DFT results

Σ3 (110) twist grain boundary in rock-salt TiC by r2SCAN (remark: not checked against measurements) → work of separation to the crystal's plain, relaxed faces 4.95 J/m², work of cleaving the perfect crystal on the boundary's planes 7.81 J/m²